Calculated properties

binary-encounter-Bethe (BEB) theory on G0W0 levels//ωB97X-D3(BJ) gives gaseous In(acac) (name: (acetylacetonato)indium) (remark: this method missed its lab check) a total electron ionization (EI) cross-section maximum of 20.4 Å². binary-encounter-Bethe (BEB) theory on Hartree-Fock orbitals with an ωB97M-V threshold predicts that gaseous AlMe(OH) (name: hydroxo(methyl)aluminium) (remark: this method missed its lab check) has a total electron ionization (EI) cross-section maximum of 8.00 Å². binary-encounter-Bethe (BEB) theory on G0W0 levels//ωB97X-D3(BJ) gives gaseous Cr(CO)4(PMe3) (name: tetracarbonyl(trimethylphosphine)chromium) (remark: not checked against measurements) a total electron ionization (EI) cross-section maximum of 30.2 Å² and an electron energy at the peak of the ionisation cross section of 82 eV. binary-encounter-Bethe (BEB) theory on G0W0 levels//ωB97X-D3(BJ) gives gaseous PtBr2 (name: platinum dibromide) (remark: not checked against measurements) a total electron ionization (EI) cross-section maximum of 14.7 Å² and an electron energy at the peak of the ionisation cross section of 66 eV. binary-encounter-Bethe (BEB) theory on G0W0 levels//ωB97X-D3(BJ) predicts that gaseous Se(iPr)2 (name: diisopropylselenium) (remark: this method missed its lab check) has a total electron ionization (EI) cross-section maximum of 22.8 Å². binary-encounter-Bethe (BEB) theory on Hartree-Fock orbitals with an ωB97M-V threshold predicts that gaseous PH(SiH3) (name: hydrido(silyl)phosphorus) (remark: this method missed its lab check) has a total electron ionization (EI) cross-section maximum of 8.81 Å². binary-encounter-Bethe (BEB) theory on G0W0 levels//ωB97X-D3(BJ) predicts that gaseous CF3CF2CHF2 (name: 1,1,1,2,2,3,3-heptafluoropropane) (remark: this method missed its lab check) has a total electron ionization (EI) cross-section maximum of 12.6 Å². binary-encounter-Bethe (BEB) theory on G0W0 levels//ωB97X-D3(BJ) predicts that gaseous TeH(vinyl) (name: hydrido(vinyl)tellurium) (remark: this method missed its lab check) has a total electron ionization (EI) cross-section maximum of 11.3 Å².